Computed values

With RPBE, we obtain for an In_Pb center in SrPbNb2O6 [P4/mmm] (substituted fraction x = 1/4) (remark: doubtful: it includes the strain energy of another functional's geometry) a substitutional energy of -0.82 eV.
With DFT-r2SCAN, we obtain for a Pb_In center (site 2 of 2) in In3Al2As5 [Cm] (substituted fraction x = 1/9) a lattice constant a of 7.274 Å, a unit cell dimension b of 21.21 Å, a lattice parameter c of 4.196 Å, an average nearest-neighbor distance at the 4-coordinate dopant site of 2.775 Å and a ΔV_atom/V_atom of 1.593 %.
Calculations on a neutral V_Si center (site 2 of 4) in ZrTiSi4 [Amm2] (30-atom supercell, referenced to the pure elements) with r²SCAN+SOC (remark: doubtful: it includes the strain energy of another functional's geometry) yield an E_form of 0.79 eV.
Experiment gives NbN (phase not stated) a work function of 3.92 eV. Calculations on δ′-NbN(10-10) surface [P63/mmc] (film 10.3 angstroms in thickness) with DFT-PBE yield a work function of 3.70 eV.
Calculations on a neutral V_Ge center (site 8 of 9) in Ge9Si7 [Pm] (supercell of 32 atoms, under germanium-rich conditions) with MACE-MPA-0 (machine-learned potential) yield an E_form of 2.06 eV.
With PBE+D3, we obtain for an atomically thin sheet of Bi2Te2Se [R-3m] (1-layer) an ionization potential of 5.36 eV.
Calculations on a Ti_Bi center in LaBiAl2O6 [R32] (substituted fraction x = 1/4) with DFT-PBEsol yield a maximum site-projected spin moment of 0.886 μB.
Calculations on Mg2SnSiN4 [I-4] with DFT-PBE yield a volume per atom of 12.5 Å³/atom.
In the lab, Au (fcc, Fm-3m) shows a mean surface energy of 1.4 J/m². Calculations on Au(110) surface [Im-3m] (film 9.3 angstroms in thickness) with AM05 (remark: doubtful: it includes the strain energy of another functional's geometry) yield a specific surface energy of 1.06 J/m².
With DFT-r2SCAN, we obtain for a Br_S center in In4TeSe2S [P3m1] (substituted fraction x = 1/4) (remark: doubtful) a net spin magnetic moment per cell of 0.107 μB and a maximum site-projected spin moment of 0.007 μB.
Calculations on a sheet of Y4C4IBr3 with DFT-PBEsol (remark: doubtful) yield a work function of 4.48 eV.
Calculations on B2 CoFe(110) surface [Pm-3m] (film 9.9 angstroms in thickness) with DFT-PBEsol yield a specific surface energy of 2.64 J/m².